DFT results

According to r2SCAN+rVV10, FIrO3 (P-1) (remark: the magnetic order is undecided) has a largest atom-resolved magnetic moment of 0.48 μB, a magnetic polarization J of 0.00 T, a spin polarization ratio at the Fermi energy (absolute value) of 0.00 % and a magnetic energy difference ΔE = E_other − E_FM (lowest-energy other order) of -2 meV per magnetic atom.